With r²SCAN, we obtain for Y3Mg3PdZn2 [P-62m] a quadrupole coupling size (Zn) of 2.43 MHz and a highest NQR line (Zn) of 0.730 MHz.